Calculated properties

With PBEsol, we obtain for CaSO4 [F-43m] (+1% uniaxial strain along [001]) a ρ of 1.494 g/cm3, a nearest-neighbor distance averaged over all atoms of 1.595 Å, a distance from sulfur to the closest atom in its first coordination shell of 1.477 Å, a first-shell S bond distance (max.) of 1.477 Å and a mean ε_trans of -0.473 %. In the lab, unstrained CaSO4 (anhydrite, Cmcm) shows a density of 2.93 g/cm³ (pigment, specific gravity).

Calculations on Ga3AlP2Sb2 [I212121] with PBE yield a ρ of 4.468 g/cm3, a nearest-neighbor distance averaged over all atoms of 2.491 Å, an a-axis lattice constant of 5.850 Å, a unit cell dimension b of 5.852 Å and a c-axis lattice parameter of 23.52 Å.

Calculations on rhombohedral GeN8Si4Zr [No. 160] with PBE yield a ρ of 4.738 g/cm3, a nearest-neighbor distance averaged over all atoms of 1.871 Å, an a-axis lattice constant of 5.736 Å, a c-axis lattice parameter of 14.33 Å and a ⟨dNN⟩ (Zr site, 6-fold coordination) of 2.114 Å.

With PBE, we obtain for tetragonal Hf2O6PbSr [No. 99] a ρ of 8.561 g/cm3, a nearest-neighbor distance averaged over all atoms of 2.172 Å, an a-axis lattice constant of 4.148 Å, a c-axis lattice parameter of 8.430 Å and a ⟨dNN⟩ (Hf site, 6-fold coordination) of 2.092 Å.